Pd4Ni5 (I4/mmm) by HISS => calculated band gap 0.00 eV
Ir3RhP8 (P1) by LC-ωPBE => calculated band gap 5.61 eV
NiAu2Zn3, (101) film, about 9 Å thick (on the ordered crystal's own axes), with Pt for the outermost Au by HSE03 => calculated band gap 0.00 eV
TiAg2 (P6/mmm) by HISS => calculated band gap 0.00 eV
orthorhombic Ti$_5$Si(100) surface (No. 65), 7.8 Å thick film by HISS => calculated band gap 0.00 eV
In2Ga2N3As (Cm), (010) surface, 3.4 Å film by DFT-HSE06 => calculated band gap 2.67 eV
cubic TiIrCoSi(110) surface (No. 216), 10.4 Å thick film by DFT-HSE06 (remark: not the ground state) => calculated band gap 0.00 eV
Ta2Pd (P4/nmm), (100) surface, 8.2 Å film by DFT-HSE06 => calculated band gap 0.00 eV
trigonal ordered InTe$_{0.5}$Se$_{0.5}$ (No. 164), sheet, 1L by TASK => calculated band gap 2.23 eV
orthorhombic HfSi$_2$C$_3$(100) surface (No. 44), 4.8 Å thick film by DFT-PBEsol => calculated band gap 0.00 eV
monoclinic Ba$_3$LaS$_4$ (No. 13) by HISS => calculated band gap 0.00 eV
SrFeO2Cl (C2/m), (010) surface, 7.8 Å film by DFT-HSE06 (remark: not the ground state) => calculated band gap 2.85 eV
triclinic VTeSe$_4$ (No. 2) by HSE06+D3(BJ) => calculated band gap 0.00 eV
monoclinic Si$_2$SO$_3$ (No. 5) by DFT-HSE06 => calculated band gap 6.13 eV
VPd$_2$, (100) film, slab thickness of about 12 Å by DFT-r2SCAN => calculated band gap 0.00 eV
monoclinic MgCu$_2$SiSe$_3$Te (No. 8) by DFT (LDA) => calculated band gap 0.49 eV
trigonal La$_2$PdAl$_6$(10-10) surface (No. 164), 10.5 Å thick film by HISS => calculated band gap 0.00 eV
tetragonal NbW$_5$Mo$_4$ (No. 123) by DFT-HSE06 => calculated band gap 0.00 eV
monoclinic Y$_2$Se$_3$(010) surface (No. 15), 6.0 Å thick film by DFT-HSE06 => calculated band gap 2.97 eV
hexagonal SnAs(10-10) surface (No. 194), 6.9 Å thick film by HISS => calculated band gap 0.00 eV
hexagonal YScPd(10-10) surface (No. 189), 12.2 Å thick film by DFT-HSE06 => calculated band gap 0.00 eV
NaGaO2, (010) film, about 7 Å thick, with Cu for the outermost Na by DFT-PBEsol => calculated band gap 1.53 eV
orthorhombic ordered Ga$_{0.5}$Al$_{0.5}$As$_{0.5}$Sb$_{0.5}$(010) surface (No. 25), 18.8 Å thick film by rVV10 => calculated band gap 0.57 eV
Ca2HfPbO6 (P21/c), (010) surface, 8.7 Å film by DFT-r2SCAN => calculated band gap 1.98 eV